First-principles data

* TaSrAsS [P6$_3$mc, No. 186]: DFT (r2SCAN) enthalpy of formation -1.1 eV atom⁻¹
* Pd$_4$Ba$_3$P$_4$ [P1, No. 1]: DFT (r2SCAN) enthalpy of formation -0.9 eV atom⁻¹
* Sb$_3$TeI$_7$ [P3m1, No. 156]: r²SCAN+D4 enthalpy of formation -0.3 eV atom⁻¹
* PbNbSe2 [P-6m2]: r²SCANh enthalpy of formation -0.9 eV atom⁻¹
* TiPt2 [I4/mmm]: DFT (r2SCAN) enthalpy of formation -0.9 eV atom⁻¹
* AlYCaBaPo$_5$ [Cmc2$_1$, No. 36]: r²SCAN+rVV10 enthalpy of formation -1.2 eV atom⁻¹
* stillwellite-type LaGeBO$_5$ [P3$_1$, No. 144]: DFT (r2SCAN) enthalpy of formation -2.8 eV atom⁻¹
* V$_2$TaCsO$_8$ [P2$_1$/m, No. 11]: DFT (r2SCAN) enthalpy of formation -2.7 eV atom⁻¹
* Sn$_2$Pt$_6$P [I4/mmm, No. 139]: DFT (r2SCAN) enthalpy of formation -0.4 eV atom⁻¹
* Fe$_2$SrAs$_2$ [I4/mmm, No. 139]: DFT (r2SCAN) enthalpy of formation -0.6 eV atom⁻¹
* Ba4Cu2O7 [C2/m]: DFT (r2SCAN) enthalpy of formation -2.1 eV atom⁻¹
* HfPbF$_8$ [Amm2, No. 38]: r²SCAN+rVV10 enthalpy of formation -3.1 eV atom⁻¹
* GdFeO3-type PaNaO$_3$: DFT (r2SCAN) enthalpy of formation -3.3 eV atom⁻¹
* NbVO4F2 [P21]: DFT (r2SCAN) enthalpy of formation -2.8 eV atom⁻¹
* Zr2CCl2 [R-3m]: vdW-DF3-opt2 enthalpy of formation -1.7 eV atom⁻¹
* TiNi6Si [P4/mmm]: DFT (r2SCAN) enthalpy of formation -0.4 eV atom⁻¹